DFT results

A (111) film of GdPt3 (about 9 Å thick) was studied in r²SCAN, where its magnetic moment equals 1.79 μB/atom.

A slab model of the (10-10) surface of Sr (about 7 Å thick) was studied in GGA-PBEsol, where its a-axis length equals 4.175 Å, its unit-cell parameter b equals 6.923 Å, its avg. NN distance r_NN equals 4.062 Å and its distance between the outermost atomic planes equals 4.788 Å.

The (11-20) surface of TaP (space group P-6m2) (9.9 Å film) was studied in GGA-PBEsol, where its surface energy σ equals 2.86 J/m^2.

Within r²SCAN+D3(BJ), neutral antisite S on the Se sublattice (S_Se) in S3SeWZr (space group P3m1) (24-atom cell, from the pure elements) is found to have an E_form of -0.37 eV.

Al3Co (space group P4/mmm) was studied in DFT-LDA, where its density of states N(E) averaged over approximately E_F ± 0.2 eV equals 0.461 states/eV per atom.

Within HSE06@PBE, the (11-20) surface of Al2PSb (space group P3m1) (8.2 Å film) is found to have a calculated bandgap energy of 1.83 eV.

La2NbO7Y (space group Ama2) was studied in r²SCAN, where its direction-averaged hole mass m_h (harmonic mean) equals 1.708 m0.

Ag2Cd3Ni2Sn3 (space group Pm) was studied in MACE-MPA-0 (machine-learned potential), where its bulk modulus equals 65 GPa.

BaCa3Hg4Sr2 (space group Pm) was studied in GGA-PBE (remark: doubtful: it includes the strain energy of another functional's geometry), where its energy relative to the composition-weighted average of Sr3Ca3Hg4 and Ba3Ca3Hg4 in their Amm2 forms equals 1.990 meV/atom.

a Si(1 1 0) slab (13.6 Å film, hydrogen-capped) was studied in GGA-PBE, where its excess energy per unit surface area vs. the bulk and free H2 molecules equals 0.142 J/m^2.

a GeSi(0 1 0) slab (space group Ama2) (11.1 Å film, hydrogen-capped) was studied in r²SCAN, where its electron affinity equals 3.58 eV.

A Si-for-Al substitution (Si_Al) in cubic AlP (1 in 16) was studied in GGA-PBEsol, where its ΔE_sub equals 1.57 eV.

SnCuO2 (space group P4mm) was studied in PBE+D3(BJ), where its a-axis length equals 3.846 Å, its lattice parameter c equals 4.136 Å, its calculated density equals 5.814 g/cm3, its avg. NN distance r_NN equals 2.031 Å and its average spacing between neighboring layers equals 4.136 Å.

a NbSb2Ta(0 1 0) slab (space group Imm2) (5.6 Å film) was studied in GGA-PBE (remark: doubtful: it includes the strain energy of another functional's geometry), where its surface energy σ equals 1.51 J/m^2.

Within PET-OMat-S (machine-learned potential), As3In6PSb2 (space group P3m1) is found to have a G_H of 17.53 GPa, a VRH-averaged elastic modulus E of 47.28 GPa, a second-order elastic constant C11 of 77.36 GPa, a second-order elastic constant C12 of 35.99 GPa, a second-order elastic constant C13 of 43.36 GPa and a second-order elastic constant C33 of 68.09 GPa.

Within PBE+D3(BJ), a 2D sheet of AlGaMnSe4 (space group R3m) (2 layers) is found to have an avg. NN distance r_NN of 2.438 Å, a distance between the outermost atomic planes of 22.59 Å and an average spacing between neighboring layers of 12.80 Å.

a Cu2Sb-type AlGeMn(1 0 0) slab (7.7 Å film) was studied in DFT-LDA, where its magnetic moment equals 0.84 μB/atom.

Within WC, a neutral Ga-site vacancy (V_Ga) (site 3 of 3) in Al3AsGa3P5 (space group P3m1) (36-atom cell) (remark: doubtful) is found to have a total spin magnetic moment of the cell of 0.000 Bohr magnetons and a largest local spin magnetic moment μ_spin of 0.000 Bohr magnetons.

Within r²SCAN, a CNTi2(11-20) slab (space group R-3m) (9.0 Å film) is found to have an electron work function of 3.56 eV.

Within non-SCC DFTB (tight binding), the (110) surface of stishovite (SiO2) (space group P42/mnm) (8.9 Å film) is found to have a surface energy σ of 0.68 J/m^2. Experiment gives SiO2 (amorphous) a mean surface energy of 0.259 J/m² (296 K, heat of solution).

Within AM05, VMoH (space group Cm) is found to have a density of states N(E) averaged over approximately E_F ± 0.2 eV of 0.389 states/eV per atom, an average v_F of 5.507 10⁵ m/s, a G_H of 93.22 GPa, a VRH-averaged elastic modulus E of 247.5 GPa, a Poisson's ratio (Voigt–Reuss–Hill average) of 0.327 and a longitudinal sound velocity v_l (polycrystalline) of 6.750 km s⁻¹.

Within PET-OMat-S (machine-learned potential), neutral antisite Ag on the S sublattice (Ag_S) (6-fold site) in AgCrS2 (space group R3m) (28-atom cell, from the pure elements) is found to have an E_form of 2.30 eV.

a Ti(0 0 1) slab (space group Fm-3m) (16.2 Å film) was studied in GGA-PBE, where its density of states N(E) averaged over approximately E_F ± 0.2 eV equals 1.930 states/eV per atom.

A C-for-As substitution (C_As) in AsGa (1 in 16) was studied in GGA-PBEsol, where its a-axis length equals 5.618 Å, its doped-site bond distance d_avg, averaged over the 4 nearest neighbours equals 2.043 Å and its atomic volume change ΔΩ/Ω_0 equals -3.756 %.

Within GGA-PBE, neutral antisite Si on the Ge sublattice (Si_Ge) in C2GeSi3 (space group Pmm2) (24-atom cell) is found to have a density of states N(E) averaged over approximately E_F ± 0.4 eV of 0.130 states/eV per atom.

Within r²SCAN, BaCu4O4Sr (space group I-4m2) is found to have an electron effective mass m* of 0.39 m0.

a N2TaW(1 0 0) slab (space group Pmn21) (6.1 Å film) was studied in GGA-PBEsol, where its surface energy σ equals 1.18 J/m^2.

CsK (space group Pm-3m) was studied in SCAN, where its density of states N(E) averaged over approximately E_F ± 0.4 eV equals 0.907 states/eV per atom.

SiSn (space group Cm) was studied in GGA-PBEsol, where its a-axis length equals 7.307 Å, its unit-cell parameter b equals 4.219 Å and its lattice parameter c equals 17.57 Å.

Within GGA-PBE, a slab model of the (001) surface of O4WZn (about 7 Å thick, with S for the outermost O) is found to have an electron affinity of 4.89 eV.

Within GGA-PBEsol, neutral antisite Te on the Zn sublattice (Te_Zn) in Cd3S4TeZn2 (space group I-4m2) (30-atom cell) is found to have a calculated largest E_g near the Fermi energy of 0.737 eV and a calculated E_LUMO − E_HOMO of 0.737 eV.

The (10-10) surface of layered hexagonal AlN (space group P63/mmc) (14.3 Å film) was studied in PBE0@PBE, where its electron affinity equals 2.02 eV. As measured, AlN (phase not stated) has an electron affinity of 1.9 eV (clean surface, approximate).